{"compound": "elementary step HCOOH* → COOH* + H* on Cl-covered Ru(0001) with 5.9 preadsorbed Cl atoms per nm²", "system": "1.02 nm² cell", "method": "optB88-vdW//rev-vdW-DF2", "remark": "the same calculation in rev-vdW-DF2 missed its lab check on clean surfaces' barriers; any barrier to entering the layer is left out", "energy of the transition state relative to the gas-phase reactant [eV]": -0.15}